DFT results

bare TiN(100), reaction RuCpEt(CO)2 → Ru(C5H5)(CO)2* + Et* (RuCpEt(CO)2 = dicarbonyl(cyclopentadienyl)(ethyl)ruthenium) at a full inhibitor layer of acetylacetone (enol) (bound by Hacac → C5H7O2* + ½ H2; 3.4 per nm²), less one molecule per cell,, 1.78 nm² cell by r2SCAN+rVV10 (remark: its electronic state is in doubt) -> Bader charge on the reacting Ru atom in the transition state 0.76 e, Bader charge on the reacting C atom in the transition state -0.33 e
clean Ru(0001), reaction [C4H7O]* + HfI4 → I* + [C4H7O]HfI3* at a full inhibitor layer of butanal (bound by butanal → C4H7O* + ½ H2; 3.8 per nm²), 1.57 nm² surface unit cell, gas-phase pressure of 10 Pa by transition-state theory on optB88-vdW//r2SCAN+rVV10 (remark: not checked against measurements; from a constrained structure, not a true saddle; the product can fall back, so it assumes a further step that takes 1 s; the top may be a constrained point on the way into the layer; with estimated vibrations) -> log10 of net reaction events per site per second at 250 °C, disregarding competing reactions 1.0